Computed values

## CeFeCl6 in C2/m
r2SCAN+U+rVV10 results
mean Bader basin volume (Ce): 17.7 Å³
mean Bader basin volume (Fe): 10.7 Å³
mean Bader basin volume (Cl): 29.7 Å³

## InTaF6 in R-3m
r2SCAN results
mean Bader basin volume (In): 28.4 Å³
mean Bader basin volume (Ta): 8.7 Å³
mean Bader basin volume (F): 16.4 Å³

## ordered Ta0.7Nb0.3 in P2_1/m
r2SCAN results
mean Bader basin volume (Ta): 18.4 Å³
mean Bader basin volume (Nb): 17.1 Å³

## CrGeIrO6 in P4_2nm
r2SCAN+U results
mean Bader basin volume (Cr): 7.3 Å³
mean Bader basin volume (Ge): 6.2 Å³
mean Bader basin volume (Ir): 11.3 Å³
mean Bader basin volume (O): 10.8 Å³

## ordered Ba0.5Sr0.5Sb in P-62m
r2SCAN+rVV10 results
mean Bader basin volume (Ba): 31.2 Å³
mean Bader basin volume (Sr): 22.9 Å³
mean Bader basin volume (Sb): 53.0 Å³

## Pd3Pt2In in P2_1/m
r2SCAN results
mean Bader basin volume (Pd): 15.2 Å³
mean Bader basin volume (Pt): 17.6 Å³
mean Bader basin volume (In): 13.6 Å³

## InVSe2 in Cm
r2SCAN+rVV10 results
mean Bader basin volume (In): 28.4 Å³
mean Bader basin volume (V): 10.6 Å³
mean Bader basin volume (Se): 27.4 Å³

## LaCuSnS3 in P2_1/m
r2SCAN results
mean Bader basin volume (La): 21.0 Å³
mean Bader basin volume (Cu): 12.9 Å³
mean Bader basin volume (Sn): 24.6 Å³
mean Bader basin volume (S): 26.9 Å³

## Ca2YZn6 in P6/mmm
r2SCAN results
mean Bader basin volume (Ca): 14.2 Å³
mean Bader basin volume (Y): 17.2 Å³
mean Bader basin volume (Zn): 23.7 Å³

## Mg5Ag5Ga2 in C2/m
r2SCAN results
mean Bader basin volume (Mg): 6.4 Å³
mean Bader basin volume (Ag): 27.4 Å³
mean Bader basin volume (Ga): 23.2 Å³

## ScHfCu2 in Fm-3m
r2SCAN results
mean Bader basin volume (Sc): 10.9 Å³
mean Bader basin volume (Hf): 16.1 Å³
mean Bader basin volume (Cu): 20.1 Å³

## cubic Rb3Bi in Fm-3m
r2SCAN+rVV10 results
mean Bader basin volume (Rb): 32.8 Å³
mean Bader basin volume (Bi): 77.4 Å³

## Tl3Mn2ScSe6 in C2/m
r2SCAN results
mean Bader basin volume (Tl): 28.3 Å³
mean Bader basin volume (Mn): 11.9 Å³
mean Bader basin volume (Sc): 10.9 Å³
mean Bader basin volume (Se): 29.4 Å³

## CuCr2S4 in Pnma
r2SCAN results
mean Bader basin volume (Cu): 12.3 Å³
mean Bader basin volume (Cr): 9.7 Å³
mean Bader basin volume (S): 21.7 Å³

## Zn5GaAl2 in Pbam
r2SCAN results
mean Bader basin volume (Zn): 15.6 Å³
mean Bader basin volume (Ga): 18.1 Å³
mean Bader basin volume (Al): 12.7 Å³

## Sb3Te2S8 in C2/m
r2SCAN+rVV10 results
mean Bader basin volume (Sb): 20.9 Å³
mean Bader basin volume (Te): 22.8 Å³
mean Bader basin volume (S): 29.5 Å³